Calculated properties

[r²SCAN with independent particles and HSE06's gap, where absorption reaches 1 per μm] InRbTe2 in No. 140 (remark: by direct transitions alone, 0.84 eV above the indirect gap): photon energy at which absorption reaches 1 per μm = 2.67 eV
[r2SCAN] Nb2VCo3 in P63/mmc, (20-23) surface: surface energy = 2.92 J/m2